DFT results

r2SCAN gives YAsO in P4/nmm a total magnetic moment per atom of 0.00 μ_B/atom.